DFT results

1. H-terminated Si(110) (apart from the reaction site), band of the Si-N stretch of NH2 bonded to Si (mixed with the motion of the slab's own bonds; one mode per cell) at the reacting site after the step NH3(g) → NH2* + H* (at two bonded surface atoms (bare Si and bare Si)), slab model with a cell area of 1.3 nm²: r2SCAN+rVV10 (remark: not checked against measurements; this method's intensities are noisy on Si and Ge, and weak ones by twofold or more; the product may have lower forms) infrared intensity per cell for polarization perpendicular to the surface 8.6 km/mol
2. gaseous V(OH)3, name: trihydroxovanadium: ωB97X-D3(BJ) zero-point vibrational energy (ZPVE) 1.039 eV, harmonic frequency of the softest vibrational mode 110 1/cm, highest vibrational frequency in the harmonic approximation 3962 1/cm
3. low-density amorphous structure of InGaZnO4 at 4.75 grams per cubic centimetre, In atom (bonded to 5 O at 2.03 to 2.20 Å), quenched structure 7, no defects: r2SCAN with semicore states (remark: such values missed their lab check, which had only other elements; a learned potential made the glass) ¹¹⁵In nuclear quadrupole coupling constant (C_Q) 173 MHz
4. α-Al2O3 (R-3c), interstitial Si: DD-RSH-CAM (remark: a lower state may be missing; this method missed its lab check) max. stable charge state q 4 e, lower limit of the stable charge states -4 e